With r²SCAN on r²SCAN+rVV10 geometries, we obtain for a free-standing (001) film of 6 cation layers cut from tetragonal (P42/nmc) Hf0.5Zr0.5O2 (indexed on a 3.6 × 3.6 × 5.2 Å cell, Hf and Zr in alternate planes, with 2 H2O taken up on each face per 26 Å² cell) (remark: not checked against measurements; it may have no barrier to the lower form; only metastable) a formation energy relative to monoclinic P21/c bulk and gas-phase H₂O at 0 K of 65.5 meV per cation.
Calculations on a vacuum-separated HfO₂ (100) slab containing 6 cation planes and constructed from the nonpolar orthorhombic structure (space group Pbcn) (indexed on a 4.9 × 5.7 × 5.2 Å cell, with 2 H2O taken up on each face per 30 Å² cell) with r²SCAN on r²SCAN+rVV10 geometries (remark: not checked against measurements) yield a formation energy relative to monoclinic P21/c bulk and gas-phase H₂O at 0 K of 68.0 meV per cation and a bulk energy of the parent phase with respect to monoclinic P21/c bulk of 92.7 meV per cation.